{"formula": "ReSi", "sg": "P213", "xc": "DFT-r2SCAN", "magnetization M [μB per atom]": 0.00}